Al2O3 (amorphous, 7.2 surface F per nm²), reaction Hf(NEtMe)4 → Hf(NEtMe)3* + NEtMe* (Hf(NEtMe)4 = tetrakis(ethylmethylamido)hafnium), 2.22 nm² cell, gas at 10 Pa | transition-state theory on HSE06-D3(BJ)//r2SCAN+rVV10 (remark: r2SCAN+rVV10 missed its lab check on sticking probabilities; one patch of a glass that a learned potential made; the slab has a lower form) | log10 of the reverse rate constant in s⁻¹ (250 °C) -8.0 | log10 of the reaction probability per collision (250 °C) 0.0
clean Co(0001) surface, reaction C2H5O* → C2H5* + O* at a full inhibitor layer of ethanol (bound by EtOH → C2H5O* + ½ H2; 5.4 per nm²), 1.47 nm² cell | optB88-vdW//r2SCAN+rVV10 (remark: r2SCAN+rVV10 missed its lab check on layers' densities and losses) | activation barrier 1.33 eV
methylated a-SiO2 (SiOCH model) with 2.8 Si-CH3 and 1.4 OH per nm², TiI4 adsorbed on a full inhibitor layer of (dimethylamino)trimethylsilane (bound by SiMe3(NMe2) + H* → SiC3H9* + C2H7N; 0.7 per nm²), 1.45 nm² cell | rev-vdW-DF2//r2SCAN+rVV10 (remark: not checked against measurements; one patch of a glass that a learned potential made; the slab may have a lower form) | molecular adsorption energy (negative if bound) -0.56 eV
clean TiN (100) facet, Mo(CO)6 adsorbed on a full inhibitor layer of 1-hexyne (bound by BuCCH → C6H9* + ½ H2; 5.6 per nm²), 1.78 nm² cell | r2SCAN+rVV10 (remark: its electronic state is in doubt) | shortest distance from the molecule's O to an inhibitor's H 2.73 Å | height of the precursor's Mo above the undisturbed layer's top heavy atom 3.6 Å | net Bader charge of the adsorbed molecule -0.02 e
clean W(110) surface, MoCl5 adsorbed on a full inhibitor layer of butanal (bound by butanal → C4H7O* + ½ H2; 4.0 per nm²), less one molecule per cell,, 1.48 nm² cell | transition-state theory on r2SCAN+rVV10 (remark: not checked against measurements; the inhibitors move aside, over an unknown barrier; with estimated vibrations) | Arrhenius activation energy of molecular desorption (400 °C) 4.57 eV | log10 of the prefactor of molecular desorption in s⁻¹ (400 °C) 18.7 | log10 of the rate constant of molecular desorption in s⁻¹ (250 °C) -25.4 | log10 of the rate constant of molecular desorption in s⁻¹ (400 °C) -15.6 | log10 of the rate constant of molecular desorption in s⁻¹ (550 °C) -9.3
amorphous HfO2 with 6.7 OH per nm², reaction O-H* + ZrCl4 → O-ZrCl3* + HCl at a full inhibitor layer of aniline (bound by aniline + OH* → C6H6N* + H2O; 4.2 per nm²), 1.19 nm² cell, gas at 10 Pa | transition-state theory on HSE06-D3(BJ)//r2SCAN+rVV10 (remark: not checked against measurements; one patch of a glass that a learned potential made; with estimated vibrations) | Arrhenius activation energy of the reaction from the adsorbed state (250 °C) 1.22 eV | log10 of the rate constant of the reaction from the adsorbed state in s⁻¹ (250 °C) 1.4 | log10 of the reverse rate constant in s⁻¹ (250 °C) 0.6 | log10 of the reaction probability per collision (250 °C) -10.4
bare Cu(111), (2,4-dimethylpentadienyl)(ethylcyclopentadienyl)ruthenium adsorbed on a full inhibitor layer of butanethiol (bound by BuSH → C4H9S* + ½ H2; 6.1 per nm²), 1.48 nm² cell, gas at 10 Pa | transition-state theory on r2SCAN+rVV10 (remark: not checked against measurements; with estimated vibrations) | log10 of the equilibrium fractional coverage by the intact molecule, ignoring reactions (250 °C) -11.8
bare Ru(0001), reaction Ru(tmm)(CO)3 → Ru(tmm)(CO)2* + CO* (Ru(tmm)(CO)3 = tricarbonyl(trimethylenemethane)ruthenium) at a full inhibitor layer of diethyl sulfide (bound by Et2S → C2H5S* + C2H5*; 2.5 per nm²), 1.57 nm² cell, gas at 10 Pa | transition-state theory on optB88-vdW//r2SCAN+rVV10 (remark: not checked against measurements; from a constrained structure, not a true saddle; the inhibitors move aside, over an unknown barrier; the top may be a constrained point on the way into the layer; with estimated vibrations) | log10 of the net rate per site in s⁻¹, ignoring competing reactions (150 °C) -5.1 | log10 of the net rate per site in s⁻¹, ignoring competing reactions (250 °C) -4.3 | log10 of the net rate per site in s⁻¹, ignoring competing reactions (350 °C) -3.7
Cl/NH-terminated β-Si3N4(0001) (6.0 Cl nm⁻², 6.0 NH nm⁻²), HfCl4 adsorbed, 1.50 nm² cell, gas at 10 Pa | transition-state theory on rev-vdW-DF2//r2SCAN+rVV10 (remark: not checked against measurements) | log10 of the equilibrium fractional coverage by the intact molecule, ignoring reactions (250 °C) -10.3
hydroxylated (0001) face of hexagonal wurtzite ZnO with OH in bridging positions at 5.6 groups per nm², reaction O-[C3H9Si]* + MoCl5 → O-MoCl4* + [C3H9Si]Cl at a full inhibitor layer of (dimethylamino)trimethylsilane (bound by SiMe3(NMe2) + H* → SiC3H9* + C2H7N; 2.8 per nm²), 1.44 nm² cell | rev-vdW-DF2//r2SCAN+rVV10 (remark: not checked against measurements; a surface atom is drawn up, over an unknown barrier; may be too low, as electrons probably enter the slab's coarsely sampled conduction band; other bonds change too; the polar slab has an unscreened field; the top may be a constrained point on the way into the layer) | transition-state energy (relative to the separated reactants) 1.29 eV
amorphous RuO2 film on Ru(0001) bearing 3.8 OH/nm² (model of the native oxide on Ru), reaction Hf(NMe2)4 → C8H23HfN4* + H* (by C-H scission; Hf(NMe2)4 = tetrakis(dimethylamido)hafnium) at a full inhibitor layer of butanethiol (bound by BuSH + OH* → C4H9S* + H2O; 3.8 per nm²), less one molecule per cell,, 1.57 nm² cell | rev-vdW-DF2//r2SCAN+rVV10 (remark: not checked against measurements; its electronic state is in doubt; one patch of a glass that a learned potential made; the reference layer relaxed to a lower form) | reaction energy (from the separated reactants to the adsorbed products) -0.17 eV
bare C54-TiSi2(001), reaction Hf(MeCp)2Me2 → C14H19Hf* + H* (by C-H scission; Hf(MeCp)2Me2 = dimethylbis(methylcyclopentadienyl)hafnium), 1.57 nm² cell | optB88-vdW//r2SCAN+rVV10 (remark: not checked against measurements; other bonds change too; the slab has a lower form) | reaction energy (from the separated reactants to the adsorbed products) -0.90 eV
clean Mo(110) surface, reaction Mo(CO)6 → Mo(CO)5* + CO* at a full inhibitor layer of acetic acid (bound by AcOH → C2H3O* + O* + ½ H2; 3.9 per nm²), 1.54 nm² cell, gas at 10 Pa | transition-state theory on optB88-vdW//r2SCAN+rVV10 (remark: not checked against measurements; from a constrained structure, not a true saddle; other bonds change too; with estimated vibrations) | log10 of the net rate per site in s⁻¹, ignoring competing reactions (150 °C) -11.4 | log10 of the net rate per site in s⁻¹, ignoring competing reactions (250 °C) -9.9 | log10 of the net rate per site in s⁻¹, ignoring competing reactions (350 °C) -8.9
AlN(0001), with NH2 on three in four of the top Al atoms and NH3 on the rest, carrying the product of Mo(MeCp)(CO)2(NO) → Mo(MeCp)(CO)(NO)* + CO, H2 adsorbed, 1.00 nm² cell, gas at 10 Pa | transition-state theory on r2SCAN+rVV10 (remark: not checked against measurements; the polar slab has an unscreened field) | log10 of the equilibrium fractional coverage by the intact molecule, ignoring reactions (250 °C) -7.2
wurtzite CoO(0001) with 5.7 bridging OH per nm² (a model of native cobalt oxide), reaction O-[C6H11]* + Ru(EtCp)2 → O-Ru(EtCp)* + [C6H11]EtCp* (Ru(EtCp)2 = bis(ethylcyclopentadienyl)ruthenium) at a full inhibitor layer of 3-hexyne (bound by hexyne + H* → C6H11*; 2.8 per nm²), less one molecule per cell,, 1.40 nm² cell, gas at 10 Pa | transition-state theory on r2SCAN+rVV10 (remark: not checked against measurements; a higher saddle may lie on the way; an unconfirmed saddle; with estimated vibrations) | log10 of the prefactor of the reaction from the adsorbed state in s⁻¹ (250 °C) 12.1 | log10 of the rate constant of the reaction from the adsorbed state in s⁻¹ (250 °C) -19.7
GaN(0001) with three OH and one H2O per four surface Ga atoms, reaction O-H* + MoO2Cl2 → O-MoO2Cl* + HCl, 1.05 nm² cell | ωB97M-V//r2SCAN+rVV10 (remark: not checked against measurements; other bonds change too; the polar slab has an unscreened field; the slab has a lower form) | reaction energy (from the separated reactants to the adsorbed products) -0.58 eV | reaction energy (from the separated reactants to the separated products) -0.19 eV | desorption energy of the gaseous product 0.38 eV